Simulation summary

We ran r²SCAN+rVV10 on TlOBr in Pmmn, no. 59 and found that its net magnetic moment μ is 0.00 Bohr magnetons per atom.
When LiRh intermetallic in P-6m2, no. 187 is calculated with PBE, the net magnetic moment μ is 0.00 Bohr magnetons per atom.
When Gd2Pt8P (gadolinium platinum phosphide) in Amm2, no. 38 is calculated with r2SCAN (remark: the magnetic order is undecided), the net magnetic moment μ is 1.28 Bohr magnetons per atom.
We ran r²SCAN+rVV10 on K2HfCl6 in P21/c and found that its net magnetic moment μ is 0.00 Bohr magnetons per atom.